Simulation summary

| crystal | case | method | remark | result |
|---|---|---|---|---|
| M-phase (P21/c) HfO2 (-101) film with 8 layers of metal ions and vacuum on both sides | O → NH substitution, 3 per 35 Å² on each side | r2SCAN on r2SCAN+rVV10 geometries | not checked against measurements | surface energy (mean of both faces, relative to the crystal and free NH3 and H2O at 0 K) 3.0 J/m²; energy relative to the bulk monoclinic (P21/c) phase and free NH3 and H2O at 0 K 814.3 meV per cation; energy change from the bare film (per O replaced by NH, taking up NH3 and giving off H2O, negative if favorable) 1.005 eV |
| unsupported (011) nanosheet comprising 8 cationic layers of orthorhombic Pca21-ZrO2 | P along [001], double-sided H2O adsorption (4 per face) with 1 H⁺ removed at P+ and re-adsorbed at P−, all per 38 Å² cell | r2SCAN on r2SCAN+rVV10 geometries | not checked against measurements | surface energy (mean of both faces, relative to the crystal and free H2O at 0 K) -0.4 J/m²; energy relative to the bulk monoclinic (P21/c) phase and free H2O at 0 K -78.6 meV per cation; energy of the crystal that it was cut from relative to the bulk monoclinic (P21/c) phase 50.0 meV per cation |